DFT results

formula & symmetry & theory & result \\
\hline
hexagonal Eu(OH)Cl & P6_3mc & GGA-PBE & average volume per atom 18 Å³ per atom \\
rhombohedral LiGeN & R-3m & r2SCAN+rVV10 & rigidity modulus 19 GPa; E-modulus 50 GPa \\
monoclinic Sr4Co3O9 & Cm & r2SCAN+U & highest magnetic moment on any atom 2.90 μB; magnetization 0.00 T; E(lowest non-FM order) − E(FM) -19 meV per magnetic atom \\
orthorhombic BaInSe2Cl & Pmc2_1 & r2SCAN+rVV10 & ΔHf -1.7 eV atom⁻¹ \\